Calculated properties

1. TaMoC [P-3m1]: r2SCAN magnetic moment 0.00 μB per atom